DFT results

1. O interstitial at the asymmetric Σ75 (3 -4 0)/(2 -11 10) grain boundary in bcc Mo (52.2°), site no. 104 of 142 in order of increasing energy from a machine-learning potential, 0.67 solutes per nm²: r2SCAN meta-GGA (remark: not checked against measurements) segregation energy relative to the most stable bulk Mo site (negative = bound) -0.95 eV